Q: What does r2SCAN give for hexagonal Pd₂Ta₅N₄ (space group P6₃/mmc)?
A: The mean atomic volume is 12.2 Å^3/atom.